First-principles data

When CuAsF<sub>5</sub> (space group C2/c) is calculated with r²SCAN+U+rVV10, the nearest neighbours (As–F) is 1.75 Å and the nearest neighbours (Cu–F) is 1.87 Å.

We ran r²SCAN+U on K<sub>3</sub>MoF<sub>6</sub> (potassium hexafluoromolybdate(III)) (space group Fm-3m) and found that its nearest neighbours (Mo–F) is 2.05 Å and its nearest neighbours (K–F) is 2.46 Å.

When SrY5Te6 (space group C2/m) is calculated with r²SCAN+rVV10, the nearest neighbours (Y–Te) is 3.05 Å and the nearest neighbours (Sr–Te) is 3.16 Å.

We ran r²SCAN+rVV10 on C<sub>22</sub>H<sub>18</sub>CuLu<sub>2</sub>N<sub>2</sub>O<sub>18</sub> (space group P-1) and found that its nearest neighbours (H–O) is 0.98 Å, its nearest neighbours (H–C) is 1.08 Å, its nearest neighbours (C–O) is 1.24 Å, its nearest neighbours (N–C) is 1.33 Å, its nearest neighbours (C–C) is 1.38 Å and its nearest neighbours (N–Cu) is 1.94 Å.

When Cr(NH<sub>3</sub>)F<sub>3</sub> (space group Aem2) is calculated with r²SCAN+U+rVV10, the nearest neighbours (N–H) is 1.02 Å, the nearest neighbours (H–F) is 1.87 Å and the nearest neighbours (Cr–F) is 1.89 Å.

We ran DFT-r2SCAN on Cs<sub>2</sub>BeGeO<sub>4</sub> (space group Fddd) and found that its nearest neighbours (Be–O) is 1.68 Å, its nearest neighbours (Ge–O) is 1.76 Å and its nearest neighbours (Cs–O) is 3.20 Å.

When MnPt<sub>5</sub>P (space group P4/mmm) is calculated with DFT-r2SCAN, the nearest neighbours (Pt–P) is 2.43 Å and the nearest neighbours (Mn–Pt) is 2.76 Å.

When Cs<sub>2</sub>Na<sub>12</sub>S<sub>7</sub> (space group P-3) is calculated with DFT-r2SCAN, the nearest neighbours (Na–S) is 2.69 Å and the nearest neighbours (Cs–S) is 3.61 Å.